Computed values

Calculations on C10H12N2O3S [P-1, No. 2] with r2SCAN+rVV10 shifted to the HSE06 gap yield a refractive index at long wavelengths of 1.85, an electronic permittivity of 3.44, a refractive index at 589 nm of 1.95, a birefringence at long wavelengths of 0.461, a birefringence at 589 nm of 0.603 and a Abbe number of 9.2.
Calculations on Sc2Ni2BiSb [Pm] with r2SCAN shifted to the HSE06 gap yield a refractive index at long wavelengths of 4.25, an electronic permittivity of 18.1, a refractive index at 589 nm of 4.76, a birefringence at long wavelengths of 0.003, a birefringence at 589 nm of 0.020 and an onset of direct absorption at 1 per μm of 1.24 eV.
With r2SCAN+rVV10 shifted to the HSE06 gap, we obtain for TlAsO2 [Cc, No. 9] a refractive index at long wavelengths of 2.20, an electronic permittivity of 4.83, a refractive index at 589 nm of 2.30, a birefringence at long wavelengths of 0.086, a birefringence at 589 nm of 0.105 and a Abbe number of 16.
With r2SCAN+rVV10 shifted to the HSE06 gap, we obtain for RbMg4As2P [P4/mmm] a refractive index at long wavelengths of 2.60, an electronic permittivity of 6.77, a refractive index at 589 nm of 2.92, a birefringence at long wavelengths of 0.016, a birefringence at 589 nm of 0.023 and an onset of direct absorption at 1 per μm of 2.19 eV.